- the reaction CH3C(C)CHCCH3* + O* → CH3C(C)CHCCH2* + OH* on Ru(0001): rev-vdW-DF2 breaking C-H bond distance at the TS 1.41 Å, r(H···O) of the newly forming bond in the transition structure 1.32 Å, imaginary frequency of the transition state (magnitude, rigid slab) 1504 cm-1, Bader charge on the adsorbate in the transition state (net) -1.54 e, zero-point energy correction to the forward activation energy -0.15 eV
- reaction CHCHCCHCH* + O* → CHCHCCHC* + OH* on the Ni(111) surface: rev-vdW-DF2 breaking C-H bond distance at the TS 1.37 Å, r(H···O) of the newly forming bond in the transition structure 1.27 Å, imaginary frequency of the transition state (magnitude, rigid slab) 1561 cm-1, Bader charge on the adsorbate in the transition state (net) -1.68 e, zero-point energy correction to the forward activation energy -0.16 eV
- surface reaction C2H6* → C2H5* + H* on the Si-terminated PtSi(011) surface (axes b < a < c): rev-vdW-DF2 breaking C-H bond distance at the TS 1.42 Å, imaginary frequency of the transition state (magnitude, rigid slab) 1176 cm-1, Bader charge on the adsorbate in the transition state (net) -0.22 e, zero-point energy correction to the forward activation energy -0.14 eV
- elementary step Ir(CH2CHCHCH2)* + * → Ir(CH2CHCCH2)* + H* on Ir(111): rev-vdW-DF2 breaking C-H bond distance at the TS 1.45 Å, imaginary frequency of the transition state (magnitude, rigid slab) 570 cm-1, Bader charge on the adsorbate in the transition state (net) -0.12 e, zero-point energy correction to the forward activation energy -0.17 eV
- reaction Cu(hfac)2* → Cu(CF3C(O)CC(CF3)O)(hfac)* + H* on Al-terminated θ-CuAl2(001) precovered with 3.8 CH3 per nm², 1.83 nm² cell, hfac: hexafluoroacetylacetonate: rev-vdW-DF2 (remark: the surface itself rearranges; the search may have missed a lower arrangement of the layer) breaking C-H bond distance at the TS 1.65 Å, imaginary frequency of the transition state (magnitude, rigid slab) 1166 cm-1, zero-point energy correction to the forward activation energy -0.21 eV
- cyclo[CH2CH2CH2CH2CH2CH]* ⟶ cyclo[CH2CH2CH2CH2CHCH]* + H* on Al3Ti(110) with Al termination: rev-vdW-DF2 breaking C-H bond distance at the TS 1.59 Å, imaginary frequency of the transition state (magnitude, rigid slab) 919 cm-1, Bader charge on the adsorbate in the transition state (net) -0.82 e, zero-point energy correction to the forward activation energy -0.18 eV
- H atom transfer from adsorbed Ni(CH2CHCH2) to the Si-terminated NiSi2(111) surface, leaving Ni(CH2CCH2)*: rev-vdW-DF2 (remark: the barrier may be too low, as DFT didn't follow the whole path) breaking C-H bond distance at the TS 2.04 Å, imaginary frequency of the transition state (magnitude, rigid slab) 469 cm-1, Bader charge on the adsorbate in the transition state (net) -0.91 e, zero-point energy correction to the forward activation energy -0.20 eV
- the reaction MoCp2* → Mo(cyclo[CCHCHCHCH])(Cp)* + H* on Mo(110): rev-vdW-DF2 breaking C-H bond distance at the TS 1.54 Å, imaginary frequency of the transition state (magnitude, rigid slab) 1127 cm-1, Bader charge on the adsorbate in the transition state (net) -1.25 e, zero-point energy correction to the forward activation energy -0.15 eV
- reaction dmap* → CH3N(CH3)CHCH(CH3)O* + H* on Ni/Si-terminated NiSi(111), dmap: 1-dimethylamino-2-propoxide: rev-vdW-DF2 breaking C-H bond distance at the TS 1.64 Å, imaginary frequency of the transition state (magnitude, rigid slab) 896 cm-1, Bader charge on the adsorbate in the transition state (net) -1.06 e, zero-point energy correction to the forward activation energy -0.17 eV
- surface reaction CH3CHCH_ads → CH2CHCH_ads + H_ads on RhAl(110), Al/Rh termination: rev-vdW-DF2 breaking C-H bond distance at the TS 1.59 Å, imaginary frequency of the transition state (magnitude, rigid slab) 800 cm-1, Bader charge on the adsorbate in the transition state (net) -0.94 e, zero-point energy correction to the forward activation energy -0.13 eV
- elementary step CHCHCHCCHCHC* + * → CCHCHCCHCHC* + H* on Rh(211): rev-vdW-DF2 breaking C-H bond distance at the TS 1.50 Å, imaginary frequency of the transition state (magnitude, rigid slab) 701 cm-1, Bader charge on the adsorbate in the transition state (net) -0.89 e, zero-point energy correction to the forward activation energy -0.10 eV
- reaction Ir(Cp)* → Ir(cyclo[CCHCHCHCH])* + H* on Al/Ir-terminated IrAl(110): rev-vdW-DF2 breaking C-H bond distance at the TS 1.41 Å, imaginary frequency of the transition state (magnitude, rigid slab) 734 cm-1, Bader charge on the adsorbate in the transition state (net) -0.60 e, zero-point energy correction to the forward activation energy -0.15 eV